r2SCAN+rVV10 predicts that monoclinic Ag2CdSnSe3S [Cm, no. 8] has a shear modulus of 12 GPa and a tensile modulus of 33 GPa. r2SCAN+D4 gives triclinic Ge4Te3Se [P-1, no. 2] a shear modulus of 14 GPa and a tensile modulus of 36 GPa.